Calculated properties

Within PET-OMat-S (machine-learned potential), the (010) face of orthorhombic Ta$_2$NbC$_3$ (#71) (film thickness 8.9 Å) is found to have an E$_{surf}$ of 1.16 J m-2.